{"formula": "Ta2Pd4Ag2Hg", "sg": "Cm", "xc": "vdW-DF", "remark": "doubtful: it includes the strain energy of another functional's geometry", "ΔH_mix relative to Ta2Pd4Hg3 (C2/m) and Ta2Pd4Ag3 (C2/m) [meV atom⁻¹]": -18.02}
{"formula": "Hg2AgPd4Ta2", "sg": "C2/m", "xc": "vdW-DF", "remark": "doubtful: it includes the strain energy of another functional's geometry", "ΔH_mix relative to Ta2Pd4Hg3 (C2/m) and Ta2Pd4Ag3 (C2/m) [meV atom⁻¹]": 1.356}